First-principles data

r2SCAN meta-GGA run on hexagonal AgZr₅Sb₃ (#193) finished: ρλ product along the least favorable axis = 39.9 ×10⁻¹⁶ Ω m²
r2SCAN meta-GGA run on rhombohedral AlAgCu₂Y₄ (#166) finished: ρλ product along the least favorable axis = 19.7 ×10⁻¹⁶ Ω m²